DFT results

Q: What does DFT-PBEsol give for beta-trisilicon tetranitride (0001) (slab thickness = 5.9 Å)?
A: The electron affinity is 4.04 eV.
In experiments on Si3N4 (amorphous), the electron affinity is 2.1 eV.

Q: What does DFT (LDA) give for the (11-20) surface of AgInSe2 (P3m1) (8.6 Å film)?
A: The electron affinity is 4.85 eV.

Q: What does TPSS give for a 2D slab of orthorhombic antimony(III) selenide (No. 62) (1 monolayer)?
A: The electron affinity is 4.37 eV.
As measured, Sb2Se3 (Pnma) has an electron affinity of 4.15 eV.

Task: estimate the PBE+D3(BJ) result for hexagonal germanium oxide (0001) (slab thickness = 5.6 Å).
Answer: electron affinity 5.57 eV

Task: estimate the optB88-vdW result for a 2D slab of monoclinic Sn4HfS10 (No. 12) (1 monolayer) (remark: doubtful: the k-mesh, or the interpolation on it, may be too coarse).
Answer: electron affinity 5.92 eV

Task: estimate the HSE06@PBE result for the (11-20) surface of Li2TaNbO6 (R-3) (7.7 Å film).
Answer: electron affinity 3.34 eV

Q: What does DFT-PBE give for α-germanium(II) telluride (11-20) (No. 160) (slab thickness = 16.6 Å)?
A: The electron affinity is 4.03 eV.
As measured, GeTe (R3m) has an electron affinity of 4.2 eV (2e+20 carriers per cm³, from Al-Al2O3-GeTe junction, tunnelling).

Task: estimate the PBEsol+D3(BJ) result for a 2D slab of monoclinic ordered Mg0.5Cd0.5Cl2 (No. 12) (number of layers: 3).
Answer: electron affinity 3.98 eV